Calculated properties

Within HISS+SOC, AlIn3P4 (space group No. 156) is found to have an average volume per atom of 24 A^3/atom.
CaLa2ZrO6 (space group R-3) was studied in optB88-vdW, where its average volume per atom equals 15 A^3/atom.